second transition state in the aqueous cleavage of the Si-Si bond of Si(OH)3-SiH2CH3 (a cluster model of carbon-doped silicon) by HF, 3 further explicit waters, etchant at 1 mol/L, associative path; at this point: Si-Si breaks and 3 H transfers | B3LYP-D4/C-PCM | distance between the central Si and the leaving Si 3.378 Å | imaginary frequency magnitude 111 1/cm
quartz (silicon dioxide) [P3221], interstitial K (K(i)), charge 0, spin 1/2, about C1 symmetry, nucleus: O with 2 Si at 1.61 to 1.74 Å and 1 K at 2.40 Å, 1.74 Å from the atom with the most spin | DFT-HSE06 (remark: this charge is never the stable one) | atomic p spin population ρ_p (PAW sphere) 0.010 electrons
arsenic vacancy (V_As) close to the interface of gallium-terminated GaAs(001) with Al2O3, site 1.7 Å inside GaAs from interface 1, where the upper (001) face of GaAs, terminated by cations, meets Al2O3, with 4 Ga nearest neighbours | HISS (remark: one site in one model; the defect moves or rebonds away from this site; includes a wider rearrangement of the stack; not converged with the cell's size; the same calculation in HSE06 missed its lab check) | (-1/-3) charge transition level above the VBM of GaAs 1.22 eV
MoF5 adsorbate on the Si termination of Mo3Si(110) with an existing N(CH3)2 adlayer (3.0 N(CH3)2 nm⁻²), lateral cell area: 1.35 nm² | optB88-vdW//rev-vdW-DF2 (remark: the same calculation in rev-vdW-DF2 missed its lab check on clean surfaces; the layer rearranges into a higher form than its reference, and a lower one may exist) | binding energy to the surface (negative if bound) -2.70 eV